Simulation summary

monoclinic BiScO₃ (space group Cc, monoclinic); DFT-PBEsol; minimum first-shell distance around Bi: 2.189 Å; maximum first-shell Bi–neighbour separation r_max: 2.466 Å
monoclinic BiScSb₂Se₂Te₄ (space group Pm, monoclinic); r2SCAN+D3(BJ); minimum first-shell distance around Bi: 2.978 Å; maximum first-shell Bi–neighbour separation r_max: 3.228 Å